Q: What does r²SCAN shifted to the HSE06 gap give for Fr2HgF6 (space group Fm-3m)?
A: The direct contribution to the absorption coefficient at 589 nm is 0.00 per μm and the ideal solar cell efficiency for a 0.5 μm thick absorber with direct absorption only is 4.4 %.

Task: estimate the r2SCAN result for La2AuAl6Ge4 (space group R-3m, rhombohedral).
Answer: computed Eg 0.00 eV